First-principles data

Within HSE06 hybrid DFT, a neutral vacant zinc site in TiCu₃Zn₄ (P4/mmm) (supercell size: 32 atoms, reference: pure elements) (remark: doubtful: it includes the strain energy of another functional's geometry) is found to have a defect formation enthalpy ΔHf of 1.31 eV.
A neutral vacant copper site in NbRh₂Cu (P4/mmm) (supercell size: 32 atoms, reference: pure elements) was studied in HSE06 hybrid DFT (remark: doubtful: it includes the strain energy of another functional's geometry), where its defect formation enthalpy ΔHf equals 1.81 eV.
Neutral palladium on the zirconium site in MgZrPtPd (F4̄3m) (supercell size: 32 atoms, reference: pure elements) was studied in r2SCAN meta-GGA, where its defect formation enthalpy ΔHf equals 1.33 eV.
Neutral vanadium on the tantalum site (site 1 of 2) in VTa₂NbC₄ (I4̄m2) (supercell size: 32 atoms, reference: pure elements) was studied in r2SCAN meta-GGA, where its defect formation enthalpy ΔHf equals 0.44 eV.